Computed values

| Crystal | Symmetry | System | Functional | Remark | Isotropic component of the ¹⁷⁷Hf hyperfine tensor [MHz] | ¹⁷⁷Hf anisotropic hyperfine parameter b (A∥ = a + 2b) [MHz] |
|---|---|---|---|---|---|---|
| polar orthorhombic HfO2 | Pca2_1, No. 29 | La_Hf–V_O complex, charge 0, spin 1/2, on the O site with 3 Hf at a mean 2.10 Å, about C1 symmetry, nucleus: Hf with 6 O at 2.04 to 2.20 Å, with the most spin | r2SCAN on HSE06 geometries | hardly checked against measurements for such a metal; the electron may be partly the host's own; the orbital term is left out, and may be large; the isotropic part lacks core polarization | 168 | 11.3 |